Simulation summary

Formula, Space group, System, Functional, Remark, Density of states within about 0.4 eV of the Fermi level [states/eV per atom]
ScB2, "Cmmm, orthorhombic", -, DFT-r2SCAN, -, 0.266
Ag3Ga, "Pm-3m, cubic", "Zn_{Ga}, on 1 of 8 sublattice sites", DFT-r2SCAN, doubtful, 0.329